compound, space group, case, expt., theory, remark, result
cubic cobalt monoaluminide, Pm-3m, lattice fixed to that of IrAl, -, DFT-PBEsol, -, net moment 0.00 μB per atom
B1 columbium carbide, -, +1.6% isotropic strain within the (111) plane, "unstrained NbC (Fm-3m): zone-centre TO phonon 17 THz, or 567 cm⁻¹ (zone-centre optical mode, TO and LO not distinguished)", PET-OMat-S (machine-learned potential), without LO-TO splitting, top optical phonon 469 cm⁻¹
O3-NaCoO2, R-3m, -, -, PET-OMAD-S (machine-learned potential), -, volume 9.3 Å³ per atom
TaNbN2, P-6m2, -, -, DFT (LDA), -, energy of formation -1.58 eV per atom